Simulation summary

Calculations on a Sb-on-Be substitution (SbBe) in wurtzite beryllium monoxide [P6₃mc, hexagonal] (defect charge +3, conc. 1E20 cm-3, w/o free-carrier scattering, directional avg.) with r²SCAN + T-matrix and Boltzmann transport (remark: this method missed its lab check on dopants that give free carriers; the defect's scattering is probably a little low; its structure depends on the supercell's size) yield a suppression of the phonon thermal conductivity at room temperature of 70 % and a defect-induced thermal resistivity at room temperature of 6.7 m K/kW.
Calculations on a Cr-on-In substitution (CrIn) in indium monophosphide (neutral defect with 3 unpaired electrons, concentration 1 × 10²⁰ cm⁻³) with PBEsol (partly with r²SCAN force constants) + T-matrix and Boltzmann transport (remark: the same calculation in r2SCAN missed its lab check; leaves out scattering by the defect's spin or reorientation; rough, as its electronic state depends on the k-points; sensitive to a small gap between the defect's levels) yield a suppression of the phonon thermal conductivity at room temperature of 78 % and a defect-induced thermal resistivity at room temperature of 69 m K/kW.
Calculations on a Mn-on-In substitution (MnIn) in indium monoarsenide (charge state -1, 5 unpaired electrons, free-carrier scattering neglected, defect concentration 1 × 10²⁰ cm⁻³) with r²SCAN + T-matrix and Boltzmann transport (remark: this method missed its lab check on dopants that give free carriers; the defect's scattering is probably a little low; leaves out scattering by the defect's spin or reorientation; the change in the bonds probably reaches beyond the atoms calculated; the host's gap nearly or wholly closes in this functional) yield a suppression of the phonon thermal conductivity at room temperature of 25 % and a defect-induced thermal resistivity at room temperature of 14 m K/kW.
Calculations on Ir at a substitutional site (IrC) in diamond (carbon) (-1 charge state, 1 × 10²⁰ defects per cm³, excluding phonon scattering by free carriers) with r²SCAN + T-matrix and Boltzmann transport (remark: this method missed its lab check on dopants that give free carriers) yield a suppression of the phonon thermal conductivity at room temperature of 85 % and a defect-induced thermal resistivity at room temperature of 2.5 m K/kW.